Simulation summary

Compound	Symmetry	System	Theory	Remark	Result
monoclinic P21/c Hf₀.₅Zr₀.₅O₂ with uncompensated V_O on 3.12% of the O sites	-	Hf₁₆Zr₁₆O₆₂ SQS supercell, one configuration, matched to the polar phase's (001) plane at -2% biaxial strain, own lowest-energy orientation	r2SCAN meta-GGA	not checked against measurements	energy relative to the polar Pca21 film -38.0 meV per formula unit
bixbyite Y₂O₃	-	defect pair of Hf substituting for Y and an O interstitial, -1 charge state, on the yttrium site with 6 oxygen neighbors between 2.25 and 2.33 Å	r2SCAN meta-GGA	-	Bader charge of O (one atom 1.0 Å from the defect's centre) -1.36 e; Bader charge of O (mean over 3 atoms 2.1 Å from the defect's centre) -1.41 e; Bader charge of O (one atom 2.7 Å from the defect's centre) -1.45 e; Bader charge of Y (mean over 3 atoms 2.8 Å from the defect's centre) 2.22 e; Bader charge of O (one atom 3.0 Å from the defect's centre) -1.45 e; Bader charge of O (one atom 3.3 Å from the defect's centre) -1.45 e
the reaction SiH3CH3* → SiH2CH3* + H* on Si-terminated Mo3Si(110) precovered with 3.0 CO per nm²	-	1.35 nm² cell	rev-vdW-DF2	this method missed its lab check on clean surfaces' barriers	activation barrier from the adsorbed reactant 0.17 eV; reverse activation barrier from the separately adsorbed products 0.26 eV; energy of the transition state relative to the gas-phase reactant -1.23 eV; energy of the transition state less that on the clean surface, both relative to the gas -0.11 eV
EtSH adsorbed on hydroxylated monoclinic ZrO2(-111), with 2.3 terminal OH, 2.3 bridging OH and 2.3 H2O per nm²	-	molecular adsorbate, areal density 0.75 nm⁻²	rev-vdW-DF2//r2SCAN+rVV10	not checked against measurements	adsorption energy (negative if bound) -0.81 eV
amorphous In-Ga oxide (In:Ga = 3:1)	-	In atom (with a share of the trapped electrons; neighbours O at 2.07, 2.22 and 2.33 Å; nearest metal In at 3.06 Å; 4.11 Å from the defect) at interstitial H (charge -1; as a hydroxyl; nearest metals In at 2.3 Å, In at 2.4 Å, In at 2.7 Å, In at 2.9 Å and In at 2.9 Å)	r2SCAN meta-GGA	a learned potential made the glass; metals trap two of the electrons, and in HSE06 such forms are almost never as stable as charge +1	gain of s electrons in the atom's sphere (relative to the same atom without the defect) 0.15
reaction Al(N(CH3)2)2(Me-amd)* → Al(N(CH3)2)2* + Me-amd* on Al-terminated NiAl(100)	-	Me-amd: N,N'-dimethylacetamidinate	r2SCAN+rVV10//rev-vdW-DF2	this method puts whole depositions too far uphill	reaction energy (each species adsorbed separately) -0.17 eV
GaN	-	Tc substituting for Ga, charge +2, spin 1, about C3v symmetry, nucleus: Tc with 4 N at 1.90 to 1.92 Å, part of the defect and with the most spin	r2SCAN on HSE06 geometries	-	net spin on the atom (in its Voronoi cell) 1.389 electrons
polar Pca2₁ Hf₀.₅Zr₀.₅O₂ containing Be on 3.12% of cation sites together with compensating O-site vacancies on 1.56% of O sites	-	(001) film with ε_xx = ε_yy = 0% in the film plane, one Zr₁₆Hf₁₅BeO₆₃ SQS supercell, homogeneous reversal, former spacer layers carrying the polarization afterwards and former polar layers acting as spacers	HSE06 on r2SCAN+rVV10 geometries	not checked against measurements	switching barrier 47.3 meV per formula unit
N dangling bond + F, backed by two Si, near the interface of Si₃N₄ on polar GaN faces	-	2.7 Å deep in a-Si₃N₄ on Ga-face GaN (0001), interface 1	HSE06 hybrid DFT	one site in one model; the site was built around H, so may be tight; a lower structure may be missing; the passivant doesn't stay bonded at the defect; the defect moves or rebonds away from this site; not checked against measurements	passivation reaction energy (negative if exothermic) exchanging atoms with F2 molecules (Fermi level at mid-gap of GaN) -1.33 eV; passivation reaction energy (negative if exothermic) from HF, releasing 1/2 H2 (Fermi level at mid-gap of GaN) 1.58 eV
MgO	Fm-3m	Al on Mg's site next to Sc on Mg's site, charge +1, spin 1/2, about C2v symmetry, nucleus: O with 6 Mg at 2.08 to 2.13 Å, 3.62 Å from the atom with the most spin, mean of 4 alike	HSE06 hybrid DFT	-	isotropic ¹⁷O hyperfine coupling a -7.23 MHz; axial ¹⁷O hyperfine coupling b (A∥ = a + 2b) -0.41 MHz; quadrupole coupling eQVzz/h of ¹⁷O -0.30 MHz; field-gradient asymmetry η 0.59; net spin on the atom (in its Voronoi cell) 0.004 electrons; net s spin on the atom (in its PAW sphere) 0.001 electrons
amorphous Ga-Zn oxide (Ga:Zn = 1:2)	-	O atom (bonded to 1 Ga and 3 Zn; 2.94 Å from the defect) at an O vacancy holding two H (charge +2; as one H on metal and a hydroxyl; the missing O was bonded to 1 Ga and 3 Zn; nearest metals Zn at 1.7 Å, Zn at 2.0 Å, Zn at 2.9 Å, Ga at 3.0 Å and Zn at 3.1 Å)	LAK on r2SCAN geometries	such values missed their lab check; a learned potential made the glass; includes a lasting rearrangement of the glass	quadrupole coupling C_Q of ¹⁷O 4.19 MHz
diffusion of Ta in the plane of the coincidence interface of Rh(111) with Si-terminated 3C-SiC(111)	-	domain-matched at 4:3 surface unit cells, 30° twist, SiC carrying strains of 0.7% and 0.7%	DFT (PBEsol)	the same calculation in r2SCAN missed its lab check; an idealized interface	migration barrier of the pair of substitutional Ta and a vacancy on Rh sites (along [-101]) 2.19 eV; migration barrier of the pair of substitutional Ta and a vacancy on Rh sites (along [1-21]) 2.19 eV
Sn interstitial in a-TiB₂	-	initial guess: largest voids, structure relaxed, mean across sites	PBEsol on r2SCAN geometries	the same calculation in r2SCAN missed its lab check; a learned potential made the glass; an estimate, as the glass settled further at some sites; the glass settled further at some sites; single hops understate the barrier to diffusion	solution energy at the easiest hop's saddle (against bulk Sn) 4.38 eV
short-circuited Pt(111)/wurtzite AlN(0001)/Pt(111) capacitor	-	8 cation planes thick, fcc Pt strained to fit the film, abrupt single-domain model, with 1/3 N removed and 1/3 O added for each outermost cation at its top interface, polarized away from the top interface, planes counted from the interface that the polarization points away from	r2SCAN+rVV10	not checked against measurements; an electrode reconstructed	density of states at the Fermi level in cation plane 1 0.0048 per eV per cation; density of states at the Fermi level in cation plane 2 0.00098 per eV per cation; density of states at the Fermi level in cation plane 3 0.00010 per eV per cation; density of states at the Fermi level in cation plane 4 2.9e-05 per eV per cation; density of states at the Fermi level in cation plane 5 0.00011 per eV per cation; density of states at the Fermi level in cation plane 6 0.00057 per eV per cation
gaseous Ga2(C4H7O3)2(Me)4 in the saturated vapor over solid Ga2(C4H7O3)2(Me)4 (C4H7O3 has SMILES COC(=O)C(C)[O-])	-	molecular crystal, space group P21, 2 formula units per primitive cell	r2SCAN-D4//rev-vdW-DF2	the same calculation in rev-vdW-DF2 missed its lab check on differences between like compounds; melting and decomposition are ignored; this method overstates metal-organics' vapor pressures, on average over tenfold	mole fraction (at the temperature where the vapor pressure is 1 Torr) 0.99
interstitial B at the coincidence interface of Al3Sc(111) with O-terminated α-quartz SiO2(0001)	-	one solute atom per 0.87 nm², matched at 3:4 surface cells, rotated by 30°, SiO2 strained by 1.7% and 1.7%	DFT (PBEsol)	not checked against measurements; an idealized interface, with no sites tried inside the SiO2; the partner has distorted; depends on the coverage, as the displaced atoms near their own image; may depend strongly on the coverage; a lower structure may exist	segregation energy from an interstitial site in bulk Al3Sc (negative if bound) (most stable site) -1.84 eV
amorphous Ga-Zn oxide (Ga:Zn = 5:1)	-	Ga atom (bonded to 5 O; 3.70 Å from the defect) at interstitial H (charge -1; as H on metal; nearest metals Ga at 1.5 Å, Zn at 2.0 Å, Ga at 3.0 Å, Ga at 3.3 Å and Ga at 3.3 Å)	r2SCAN meta-GGA	such values missed their lab check; a learned potential made the glass; usually not the lowest form at this charge; includes a lasting rearrangement of the glass; the sign means little, as η is near 1	quadrupole coupling C_Q of ⁷¹Ga 8.6 MHz; field-gradient asymmetry η 0.99
α-cristobalite SiO2(101) with 4.9 single silanols per nm²	-	O atom (in ClCrO2; bonded to Cr; accepting an H bond from O; one of 2 alike) of the adsorbed product of the step O-H* + CrO2Cl2 → O-CrO2Cl* + HCl, coverage 0.61 per nm²	HSE06 ΔSCF on r2SCAN+rVV10 geometries	not checked against measurements; the product may have lower forms; less sure, as electrons probably drifted into a level that the hole pulls down	core-level O 1s binding-energy shift (relative to O bonded to Cr in gaseous CrO2Cl2) -0.85 eV
gas-phase reaction between AlH(CH₃)₂ and SiHCl yielding the insertion product Al(SiH₂Cl)(CH₃)₂	-	-	ωB97X-D3(BJ)	-	Al-H distance (reacting bond in the first reactant) 1.59 Å; Al-H Mayer bond order (reacting bond in the first reactant) 0.94; Hirshfeld charge on the Al in the first reactant 0.55 e
gas-phase abstraction pathway from GeH₄ + CF₃ to GeH₃ + CHF₃	-	-	transition-state theory with Eckart tunneling on ωB97M-V//ωB97X-D3(BJ)	-	log10 of the rate constant in cm³ molecule⁻¹ s⁻¹ (100 °C, high-pressure limit) -13.8; log10 of the rate constant in cm³ molecule⁻¹ s⁻¹ (200 °C, high-pressure limit) -13.4; log10 of the rate constant in cm³ molecule⁻¹ s⁻¹ (300 °C, high-pressure limit) -13.2; log10 of the rate constant in cm³ molecule⁻¹ s⁻¹ (400 °C, high-pressure limit) -12.9
a shorted capacitor of polar (Pca21) Hf0.5Zr0.5O2 (001) between Ti-ended TiN(111) electrodes	-	8 cation planes thick, ordered alloy, rock-salt TiN strained to fit the film, abrupt single-domain model, polarization counted from cubic fluorite, with Nb in place of the metal of the electrode's first plane at its top interface, polarized toward the top interface	HSE06 band edges on the r2SCAN+rVV10 line-up	this method missed its lab check	electron barrier (interface that the polarization points away from) 1.45 eV; electron barrier (interface that the polarization points toward) 2.25 eV; hole barrier (interface that the polarization points away from) 4.34 eV; hole barrier (interface that the polarization points toward) 3.53 eV
HfSi₂	Cmcm	freestanding 0.82-nm-diameter nanowire oriented along the [001] direction, 12 atoms/cell, cell formula Hf₄Si₈	PBEsol + non-self-consistent spin-orbit coupling on rescaled r2SCAN geometries	functionals differ widely on its moments	density of states at the Fermi level 0.885 states/(eV atom)
amorphous In-Ga-Zn oxide (In:Ga:Zn = 5:1:6)	-	O atom (of a hydroxyl; neighbours In at 2.17 Å (which has 5 O), Zn at 2.25 Å (5 O), In at 2.37 Å (5 O); H at 0.973 Å; 0.97 Å from the defect) at an O vacancy holding two H (charge +2; as one H on metal and a hydroxyl; the missing O was bonded to 1 In and 2 Zn; nearest metals Zn at 1.9 Å, Zn at 2.0 Å, In at 2.2 Å, Zn at 2.7 Å and Zn at 3.1 Å)	HSE06 ΔSCF on r2SCAN geometries	a learned potential made the glass; without the cell's charged background, about 0.2 eV higher per unit of positive charge	core-level O 1s binding-energy shift (relative to its element's mean in the defect-free film) 1.34 eV
Si0.5Ge0.5(100)-(2×1), with one H on each dimer atom, after adsorbing 19.6 O per nm²	-	1.23 nm² cell	r2SCAN+rVV10	a rebuilt layer, which a real surface needn't reach; one random arrangement of the alloy	mean Bader charge before the modification (lifted surface Ge bonded to 1 O of the added atoms) 0.14 e; mean Bader charge after the modification (lifted surface Ge bonded to 1 O of the added atoms) 0.91 e; mean length of the intact back bonds to Ge before the modification (lifted surface Ge bonded to 1 O of the added atoms) 2.445 Å; mean length of the intact back bonds to Ge after the modification (lifted surface Ge bonded to 1 O of the added atoms) 2.820 Å
ferroelectric orthorhombic HfO₂	-	Zr substituting for Hf, spin magnetic moments of 0 and 1 μB in charge states 0 and -1, respectively	HSE06 hybrid DFT	from an extrapolated curve; such barriers missed their lab check, and real ones can be far lower	classical capture barrier from the configuration-coordinate curves (electron capture at charge 0) 0.05 eV; Marcus capture barrier (electron capture at charge 0) 0.06 eV
near-interface C_O in an a-Al₂O₃/a-In₃GaZn₂O₈ stack	-	0.3 Å deep in a-Al₂O₃, measured from interface 1	r2SCAN meta-GGA	one site in one model; one charge is only metastable; includes a wider rearrangement of the stack; the same calculation in HSE06 missed its lab check	transition level above valence band of amorphous In3GaZn2O8 (+4/+3) 2.93 eV; transition level above valence band of amorphous In3GaZn2O8 (+4/-2) 1.88 eV; transition level above valence band of amorphous In3GaZn2O8 (+2/+1) 2.82 eV; transition level above valence band of amorphous In3GaZn2O8 (+1/0) 1.40 eV; transition level above valence band of amorphous In3GaZn2O8 (0/-1) 2.06 eV
interstitial Ga near the interface of amorphous Al2O3 on amorphous InGaZn4O7	-	0.2 Å into the amorphous Al2O3 from interface 1, bonded to 4 O at charge +3, bonded to 3 O + 2 Zn at charge +1	HSE06 hybrid DFT	one site in one model; one charge is only metastable; includes a wider rearrangement of the stack; the defect moves or rebonds away from this site; not converged with the cell's size; its depth differs with its charge; this method missed its lab check	transition level above valence band of amorphous Al2O3 (+3/+1) 2.35 eV; transition level below conduction band of amorphous Al2O3 (+3/+1) 3.08 eV
tetragonal (P42/nmc) Hf₀.₅Zr₀.₅O₂:Mg with Mg at a cation-site fraction of 6.25% and compensating V_O at an O-site fraction of 3.12%	-	Hf₁₅Zr₁₅Mg₂O₆₂ SQS supercell, one configuration, matched to the polar phase's (111) plane at -2% biaxial strain, own lowest-energy orientation	r2SCAN+rVV10	the tetragonal cell is distorted, and is tetragonal only on average	density 7.967 g/cm³; effective polar phonon frequency 231 cm-1
amorphous In-Ga oxide (In:Ga = 1:5)	-	Ga atom (bonded to 5 O; 2.32 Å from the defect) at an O vacancy (charge +2; the missing O was bonded to 4 Ga; nearest metals Ga at 2.2 Å, Ga at 2.3 Å, Ga at 3.1 Å, Ga at 3.1 Å and Ga at 3.1 Å)	HSE06 on r2SCAN geometries	such values missed their lab check; a learned potential made the glass; includes a lasting rearrangement of the glass	quadrupole coupling C_Q of ⁷¹Ga -20.8 MHz
(2×1)-reconstructed Si(100) surface with each dimer atom capped by a single H	-	band of the C-H stretch of CH2 bonded to C and N (the highest in wavenumber of 4 such; one mode per cell) at the reacting site after the step Si-H* + Hf(NEt2)4 → Si-Hf(NEt2)3* + HNEt2, cell area 1.2 nm²	r2SCAN+rVV10	the product may have lower forms	mean length of the stretching bonds 1.094 Å; Cartesian force constant between the bond's two atoms (along the bond) 29.1 eV/Å²
amorphous Ga2O3	-	O atom (bonded to 3 Ga; 2.23 Å from the defect) at an O vacancy (charge +2; the missing O was bonded to 3 Ga; nearest metals Ga at 2.2 Å, Ga at 2.5 Å, Ga at 2.5 Å, Ga at 3.0 Å and Ga at 3.6 Å)	r2SCAN meta-GGA	such values missed their lab check; a learned potential made the glass	quadrupole coupling C_Q of ¹⁷O 6.76 MHz; field-gradient asymmetry η 0.17
hexagonal La2O3	P-3m1	Ti on La's site, net spin 0 μB at charge +1 and 1 μB at charge 0	DD-r2SCAN	the host also self-traps holes; such values missed their lab check	vertical emission energy if radiative (hole capture at charge 0) 2.89 eV; vertical photoionization energy (hole release from charge +1) 5.91 eV